Calculated properties

r2SCAN predicts that tetragonal Ir₃NiSi₂ in P4̄m2, #115 has a computed band gap of 0.00 eV.

HSE06 predicts that trigonal As₂GeNi₂O₁₂Te in P312, #149 has a computed band gap of 4.44 eV.

HSE06 predicts that tetragonal CuO₄Tc in I4̄, #82 has a computed band gap of 1.94 eV.

r2SCAN gives BaSrSF2 in Amm2 a computed band gap of 3.55 eV.

HSE06 predicts that cubic InLiNiZr in F4̄3m, #216 has a computed band gap of 0.83 eV.

r2SCAN gives orthorhombic MgN₄Re₂ in Cmc2₁, #36 a computed band gap of 0.57 eV.

HSE06 gives Ba16GdSc15O40 in Pm a computed band gap of 4.15 eV.

G0W0 with spin-orbit coupling predicts that SrCa4O5 in I4/m has a computed band gap of 6.25 eV.

r2SCAN gives orthorhombic F₂Ge in P2₁2₁2₁, #19 a computed band gap of 4.51 eV.

HSE06 predicts that monoclinic ordered Sb₂Te₀.₅Se₂.₅ in P2/m, #10 has a computed band gap of 0.46 eV.

DD-r²SCANH with spin-orbit coupling predicts that cubic NaO₆SiSrTa in F4̄3m, #216 has a computed band gap of 5.84 eV.

HSE06 predicts that KLaCuWO6 in P21/m has a computed band gap of 3.82 eV.

evGW0 gives rhombohedral AlO₆Sc₃ in R3̄, #148 a computed band gap of 7.73 eV.

HSE06 with spin-orbit coupling gives Na2ScSbTe4 in P2/m a computed band gap of 1.34 eV.

r²SCANh gives TlAg16Al15Te8S24 in P1 a computed band gap of 2.28 eV.

HSE06 gives rhombohedral C₂HfN₄ in R3̄, #148 a computed band gap of 4.32 eV.

DD-r²SCANH with spin-orbit coupling gives Li3La8CuNb4O24 in P-1 a computed band gap of 2.69 eV.

PBEsol gives trigonal Pt₂Ru in P3̄m1, #164 a computed band gap of 0.00 eV.

r²SCANh predicts that orthorhombic Al₂CaRu in Cmcm, #63 has a computed band gap of 0.00 eV.

HSE06 gives orthorhombic As₂Ga₄O₉ in Pmna, #53 a computed band gap of 4.19 eV.

HSE06 gives Rb2GdScO4 in Pc a computed band gap of 4.49 eV.

HSE06 predicts that tetragonal GeIn₂Te in P4̄m2, #115 has a computed band gap of 0.50 eV.

HSE06 gives trigonal Si₅C₅H₂ in P3m1, #156 a computed band gap of 3.02 eV.

r²SCAN+rVV10 gives orthorhombic BaCu₂O₄ in Cmmm, #65 a computed band gap of 0.98 eV.

HSE06 gives orthorhombic AlCsGeO₄ in Pma2, #28 a computed band gap of 4.66 eV.

HSE06 gives La23RuO24(O2)12 in Pm a computed band gap of 2.89 eV.

DD-RSH-CAM with spin-orbit coupling predicts that monoclinic BLiO₅Te in P2₁/c, #14 has a computed band gap of 6.11 eV.

HSE06 gives Ge11Si5O32 in Cmmm a computed band gap of 3.81 eV.

r2SCAN gives trigonal C₆Sn₄Ti₉ in P3̄m1, #164 a computed band gap of 0.00 eV.

GW (G0W0@r²SCAN) predicts that otavite (CdCO3) in R-3c has a computed band gap of 5.65 eV.

r²SCANh gives monoclinic O₇Ta₂Zn₂ in C2/m, #12 a computed band gap of 4.88 eV.

r2SCAN predicts that La3NiGeS7 in P1 has a computed band gap of 0.32 eV.